Computed values

According to r2SCAN+rVV10, Sr3In2As4 (C2/c) has a volume of 28.9 A^3/atom.
According to r2SCAN, Ba2BiCmO6 (P21/c) has an avg. Bader charge (Ba) of 1.59 e, an avg. Bader charge (Bi) of 2.53 e, a ⟨q_Bader⟩(Cm) of 2.10 e and an avg. Bader charge (O) of -1.30 e.
According to r2SCAN, LiSrHg2F8 (P-1) has a density of states at the Fermi level with spin-orbit coupling of 0.46 per eV per atom.
According to r2SCAN+U, CrWF6 (R-3) has a number of 3d electrons per chromium atom in filled states of 3.8, a Cr 3d-band center vs. VBM (occupied states) of -3.48 eV, a number of 5d electrons per tungsten atom in filled states of 3.7, a W 5d-band center vs. VBM (occupied states) of -2.38 eV, a number of 2p electrons per fluorine atom in filled states of 5.6 and a F 2p-band center vs. VBM (occupied states) of -5.37 eV.
At the r2SCAN+U level, Rb2CoNpO6 (I4/mmm) shows a total magnetic moment per atom of 0.00 Bohr magnetons per atom.
According to r2SCAN shifted to the HSE06 gap with spin–orbit coupling, Na3Y2BiSe6 (C2/m) has a direct-transition absorption onset at α = 1 × 10⁴ cm⁻¹ of 2.76 eV, a computed excess of the optical onset over the energy gap of 0.08 eV, a direct-transition absorption onset at α = 10 × 10⁴ cm⁻¹ of 2.77 eV, a direct-transition absorption coefficient α(589 nm) of 0.00 per μm and a theoretical maximum power conversion efficiency of a 0.5 μm thick solar cell from direct absorption of 7.5 %.
According to r2SCAN, LiMgPdSn-type TiFeCoSn has a bulk modulus B_0 of 152 GPa.
At the r2SCAN level, VRh4Al5 (P4/mmm) shows an electronic DOS at the Fermi energy of 0.32 per eV per atom.
At the r2SCAN+rVV10 level, KNa2GdI6 (C2) shows an E above hull of 21 meV/atom, a cohesion energy of 3.17 eV/atom, a mass density of 3.97 g/cm^3 and a ΔH_f (incl. SOC) of -1.538 eV/atom.
According to r2SCAN, Ti6NbPt5 (P2/m) has a number of 3d electrons per titanium atom in filled states of 2.8, a barycentre of the filled part of the Ti 3d band referenced to the Fermi energy of -2.19 eV, a number of 4d electrons per niobium atom in filled states of 4.6, a barycentre of the filled part of the Nb 4d band referenced to the Fermi energy of -1.59 eV, a number of 5d electrons per platinum atom in filled states of 8.9 and a barycentre of the filled part of the Pt 5d band referenced to the Fermi energy of -4.19 eV.
According to r2SCAN+U, LaMoO4 (Cmcm) has a mean Mo spin moment together with the spin it induces in its surroundings of 1 μB.
At the r2SCAN level, BaPd5Bi2 (Immm) shows an interband ε_2 averaged over 800–2500 nm of 31.
According to HSE06, Rb3KCu2P2 (Pm) has a computed smallest valence-to-conduction band separation at the same k-point of 1.86 eV and a computed band gap with SOC of 1.85 eV.
At the r2SCAN+U level, Cs2PuF6 (P-3m1) shows a total magnetic moment per atom of 0.44 Bohr magnetons per atom.
At the r2SCAN level, Zr3ZnGa3 (C2/m) shows a main component V_zz of the EFG tensor at Zn of 3.01 ×10²¹ V/m², an EFG asymmetry parameter η at the Zn site of 0.49, a Zn NQCC (absolute value) of 8.88 MHz and a highest nuclear quadrupole resonance frequency of zinc of 2.55 MHz.
According to r2SCAN+U, CoNb2O6 (C2/m) has a main component V_zz of the EFG tensor at Co of 9.50 ×10²¹ V/m², an EFG asymmetry parameter η at the Co site of 0.06, a Co NQCC (absolute value) of 96.5 MHz, a highest nuclear quadrupole resonance frequency of cobalt of 20.7 MHz, a main component V_zz of the EFG tensor at Nb of 7.40 ×10²¹ V/m² and an EFG asymmetry parameter η at the Nb site of 0.57.
At the r2SCAN+rVV10 level, KTlPbSe2 (C2/m) shows a computed smallest valence-to-conduction band separation at the same k-point of 1.13 eV and a computed band gap with SOC of 0.81 eV.
At the r2SCAN level, Y4GaGe3 (Pmm2) shows a stiffness coefficient c44 of 55.0 GPa, a stiffness coefficient c55 of 42.3 GPa and a stiffness coefficient c66 of 90.7 GPa.
According to r2SCAN+rVV10, AuIrTe2 (R-3m) has a formation energy of -0.13 eV/atom.
According to r2SCAN, Nb2V3Mo3 (Immm) has a 4d-projected local density of states at the Fermi level per eV per niobium atom of 0.64, a 3d-projected local density of states at the Fermi level per eV per vanadium atom of 0.91 and a 4d-projected local density of states at the Fermi level per eV per molybdenum atom of 0.63.
At the r2SCAN level, Hf3NbSn2C2 (P3m1) shows a main component V_zz of the EFG tensor at Nb of 0.69 ×10²¹ V/m², an EFG asymmetry parameter η at the Nb site of 0.00, a Nb NQCC (absolute value) of 5.36 MHz and a highest nuclear quadrupole resonance frequency of niobium of 0.893 MHz.
According to r2SCAN, Y4CuTe (Pnma) has a formation energy of -0.58 eV/atom.
At the r2SCAN level, K2Pa(PO4)2 (P-3) shows a μ_Pa of 0.82 μB.
At the r2SCAN level, Ta3Mo3B4 (Amm2) shows an optical reflectivity R at 450 nm of 54 %, an optical reflectivity R at 550 nm of 51 %, an optical reflectivity R at 633 nm of 53 % and an optical reflectivity R at 650 nm of 54 %.